Simulation summary

With r2SCAN, we obtain for ZrTiSi4 [Pmma] a volume of 15.5 Å³ per atom.
With r2SCAN, we obtain for the (110) face of RbSb2 [C2/m] (8.0-Å-thick slab) an ionization potential of 3.31 eV.
Calculations on DyBiV2O8 [I-4m2] with r2SCAN yield a volume of 13.9 Å³ per atom.
Calculations on BaAg4Zn4 [I4/m] with r2SCAN+SOC yield a density of states within about 0.2 eV of the Fermi level of 0.359 states/eV per atom.
Calculations on a neutral Sb vacancy in Ba2AuSb [Fm-3m] (32-atom cell) with r2SCAN (remark: doubtful) yield a net spin moment of the cell of 0.234 μB and a largest spin moment on one atom of 0.015 μB.
With r2SCAN, we obtain for the (100) surface of KHS [Cmcm] (9.3 Å film) a surface energy of 0.21 J/m².
With r2SCAN, we obtain for P on the Ge site (P_Ge) (6-fold site) in titanite-type CaGe2O5 [C2/c] (1 of 8 replaced) a lattice constant a of 6.522 Å, a lattice constant b of 8.792 Å, a lattice constant c of 6.887 Å, a mean distance from the doped site to its 6 nearest neighbours of 1.754 Å and a change in volume per atom of -0.692 %.
With r2SCAN, we obtain for neutral antisite Ge on the Zn sublattice (Ge_Zn) (site 1 of 2) in Zn3GeSb4 [I-42m] (32-atom host supercell) a mean outward shift of the defect site's first shell of neighbours of 0.061 Å and a largest shift of a host atom of 0.068 Å.
With HSEsol+SOC, we obtain for the (110) surface of In2BiO5 [C2/c] (10.0 Å film) (remark: doubtful: it includes the strain energy of another functional's geometry) a surface energy of 0.89 J/m².
Calculations on the (100) face of SrAg2Al2 [I4/mmm] (8.7-Å-thick slab) with rev-vdW-DF2 (remark: doubtful) yield a density of states within about 0.2 eV of the Fermi level of 0.628 states/eV per atom.
With r2SCAN, we obtain for BaAuGa2 [R-3m] a density of states within about 0.2 eV of the Fermi level of 0.631 states/eV per atom and a mean Fermi velocity of 4.787 10⁵ m/s.
With PBEsol, we obtain for the (110) surface of LaZnAl [Pnma] (7.9 Å film) a density of states within about 0.2 eV of the Fermi level of 0.861 states/eV per atom.
With r2SCAN, we obtain for Mg2CdSe3 [C2/m] a formation energy of -1.17 eV per atom.
With r2SCAN, we obtain for Ti4CuGaN2 [P-6m2] a formation energy of -1.17 eV per atom.
With rMS-RPBEl, we obtain for Ta4AgAu [P1] a density of states within about 0.4 eV of the Fermi level of 0.798 states/eV per atom.
With LDA, we obtain for Zr4In2N [I41/amd] a density of states within about 0.4 eV of the Fermi level of 0.631 states/eV per atom.
With r2SCAN, we obtain for a neutral O interstitial defect (O_i) in NbPd14Al [P4/mmm] (32-atom host supercell) a density of states within about 0.4 eV of the Fermi level of 0.892 states/eV per atom.
Calculations on the (001) face of YNi4Sn6 [I-42m] (9.3-Å-thick slab) with HSE06 yield a work function of 4.63 eV.
Calculations on the (11-20) face of NaCd4As3 [R-3m] (11.1-Å-thick slab) with HSE06 yield a calculated band gap of 0.25 eV.
With rVV10, we obtain for P on the S site (P_S) (site 2 of 5) in Sn3Ge2S5Se5 [P1] (1 of 10 replaced) (remark: doubtful) a net spin moment of the cell of 0.260 μB and a largest spin moment on one atom of 0.083 μB.
With r2SCAN+SOC, we obtain for the neutral N vacancy (V_N) in Ti4SbN2S [P-6m2] (32-atom simulation cell, with respect to the elemental phases) a formation energy of 4.26 eV.
With r2SCAN, we obtain for Co substituting for Rh in TiIr6Rh [Fm-3m] (1 in 4) a density of states within about 0.4 eV of the Fermi level of 0.810 states/eV per atom, a spin polarisation near the Fermi level of 0.09 % and a largest spin moment on one atom of 1.978 μB.
Calculations on the (010) face of La5IrGa2 [Pbam] (12.1-Å-thick slab) with r2SCAN+SOC yield a work function of 2.64 eV.
Calculations on the (010) face of InAuZrTe3 [Cmcm] (7.5-Å-thick slab) with r2SCAN yield a mean distance to the nearest neighbour of 2.865 Å, a distance between the film's outermost nuclei of 6.553 Å and a shortest distance between two atoms of 2.723 Å.